We ran r²SCAN on Sr$_{2}$MgUS$_{5}$ (space group Cmc2$_{1}$, No. 36) and found that its average volume of strontium atoms by Bader partitioning is 19.1 Å³, its average volume of magnesium atoms by Bader partitioning is 6.1 Å³, its average volume of uranium atoms by Bader partitioning is 19.7 Å³ and its average volume of sulfur atoms by Bader partitioning is 31.3 Å³.